DFT results

According to HSE06 ΔSCF on r2SCAN geometries, the O atom (of those within 4 Å) whose 1s level changes most at an O vacancy (charge +2) in amorphous Ga-Zn oxide (Ga:Zn = 1:1) (remark: not checked against measurements; a learned potential made the glass; some sites include a lasting rearrangement of the glass) has a 1σ spread of the O 1s core-level binding-energy shift over 8 sites of 0.77 eV.
At the LAK ΔSCF on r2SCAN geometries level, a hydroxyl's O at interstitial H (charge +1) in amorphous In-Ga-Zn oxide (In:Ga:Zn = 2:3:1) (remark: a learned potential made the glass; some sites include a lasting rearrangement of the glass) shows a 1σ spread of the O 1s core-level binding-energy shift over 8 sites of 0.35 eV.